Computed values

Within r2SCAN meta-GGA, Rh_Si at the 30° Shockley partial in Si (Fd-3m, No. 227) (Burgers vector 1/6⟨112⟩, line along ⟨110⟩, glide plane (111), core structure: glide set, with its core atoms paired along the line, one defect per 15.4 Å of line) is found to have a nearest-neighbor distance of Rh at the dislocation core, charge state -1 of 2.28 Å, a Löwdin Q(Rh), core site, charge state -1 of 0.18 e, a distance r from the core center, most stable site, charge state -1 of 0.7 Å and an excess Voronoi volume of its most stable site in the clean dislocation core, for charge state -1 of 1.9 %.